Calculated properties

Q: What does SevenNet-l3i5 (machine-learned potential) give for CdPb$_2$Se$_3$ (cadmium lead selenide) [No. 164]?
A: The energy of formation is -0.54 eV/atom.

Q: What does PET-OMat-S (machine-learned potential) give for RbNaMg$_2$P$_2$ (rubidium sodium magnesium phosphide) [No. 99]?
A: The energy of formation is -0.60 eV/atom.